Calculations on V4Cr5Al (P4/mmm) with r2SCAN yield a cell volume per atom of 13.1 Å3/atom.

Calculations on ordered Ti2In0.5Al0.5N (No. 187) with r2SCAN yield a cell volume per atom of 13.7 Å3/atom.

With r2SCAN, we obtain for Sn2AgPt (No. 164) a cell volume per atom of 21.8 Å3/atom.

Calculations on VOF (Pnma) with r²SCAN+U yield a cell volume per atom of 9.9 Å3/atom.

Calculations on Al3OsSc3Si2 (No. 189) with r2SCAN yield a cell volume per atom of 17.1 Å3/atom.

Calculations on AgRb2BrF8 (No. 71) with r2SCAN yield a cell volume per atom of 16.6 Å3/atom.

Calculations on TiFe4Al8 (I4/mmm) with r2SCAN yield a cell volume per atom of 13.8 Å3/atom.

Calculations on InPdTiMg (No. 99) with r2SCAN yield a cell volume per atom of 18.2 Å3/atom.

Calculations on V3PbCs2F12 (No. 12) with r²SCAN+U yield a cell volume per atom of 16.8 Å3/atom.

Calculations on SnIn2CoO6 (No. 146) with r²SCAN+U yield a cell volume per atom of 12.1 Å3/atom.

Calculations on SnAgY (No. 189) with r2SCAN yield a cell volume per atom of 23.6 Å3/atom.

Calculations on GaZn3Ag3 (No. 2) with r2SCAN yield a cell volume per atom of 16.2 Å3/atom.

Calculations on Rh2LaGe2 (No. 139) with r2SCAN yield a cell volume per atom of 18.7 Å3/atom.

Calculations on PtFe3As8 (No. 10) with r2SCAN yield a cell volume per atom of 16.4 Å3/atom.

Calculations on Ba2Cu2CmNbO8 (P4/mmm) with r2SCAN yield a cell volume per atom of 13.4 Å3/atom.

Calculations on Sr2AgAu2 (Immm) with r2SCAN yield a cell volume per atom of 26.6 Å3/atom.